Simulation summary

r2SCAN run on Mn substituting for Si at the coincidence interface of C54 TiSi2(001) with Ru(0001), interface of 1:3 surface cells with one solute atom in each 0.79 nm², lattices rotated 29.9° relative to each other, Ru strain components 2% and 1.4%, shortest cell edge a and longest c (remark: not checked against measurements; an idealized interface, with no sites tried inside the Ru; the conductor would break within itself first) finished: E_seg,FS referenced to a substitutional solute in bulk TiSi2, solute on the Ru fracture surface, negative if attractive = -0.80 eV